Calculated properties

- intermetallic MnAl12 [Im-3, No. 204], Ga_Al center, 1 out of 24: PET-OMAD-S (machine-learned potential) substitution energy -0.01 eV
- YSc2N3 (yttrium scandium nitride) [Cmcm, No. 63], Si_N center (next to 2 Sc and 3 Y), 1 out of 18: r2SCAN+D3(BJ) substitution energy 6.61 eV
- Li5Tl2 [R-3m], In substituting for Tl, 1 in 8: r2SCAN+rVV10 (remark: doubtful: it includes the strain energy of another functional's geometry) substitution energy -0.17 eV
- Ba2LaRuO6 [R-3], F substituting for O, 1 in 18: r2SCAN (remark: not the ground state) substitution energy -1.28 eV
- AuZnGe [F-43m], Ag substituting for Au, 1 in 8: HSE06 substitution energy 0.84 eV
- Ti3Ge (titanium germanide) [I4/mmm, No. 139], Al_Ge center, 1 out of 9: HSE06 substitution energy 0.57 eV
- intermetallic AuCu2InSn4 [P-3m1, No. 164], Pt_Cu center, 1 out of 8: PBEsol substitution energy -1.15 eV
- TaIrSi (tantalum iridium silicide) [Pnma, No. 62], Pb_Ir center, 1 out of 8: r2SCAN substitution energy 6.50 eV
- kesterite ZnCu2GeS4, Mn_Zn center, 1 out of 5: HSE06 substitution energy -0.40 eV
- Mg3Cd2HgS6 (magnesium cadmium mercury sulfide) [P3m1, No. 156], Ga_Hg center, 1 out of 4: PBEsol substitution energy -0.30 eV
- ZrGe2N4 [R3m, No. 160], In_Ge center (3-fold site), 1 out of 8: LDA (remark: doubtful: it includes the strain energy of another functional's geometry) substitution energy 1.25 eV
- D022 NbAl3 [I4/mmm], Ni substituting for Nb, 1 in 9: MACE-MPA-0 (machine-learned potential) substitution energy 1.48 eV
- stannite-type SnZnAg2S4, Mn_Ag center, 1 out of 8: r2SCAN substitution energy -0.84 eV
- PdPtTe2Se2 [P2_1/c, No. 14], P_Se center, 1 out of 8: optPBE-vdW (remark: doubtful: it includes the strain energy of another functional's geometry) substitution energy 0.16 eV
- MnNa2TeO6 [R3, No. 146], vanadium replacing Mn, 1 out of 4: r2SCAN substitution energy -1.72 eV
- B20 NiSi [P213], In substituting for Si, 1 in 16: optB88-vdW (remark: doubtful: it includes the strain energy of another functional's geometry) substitution energy 0.64 eV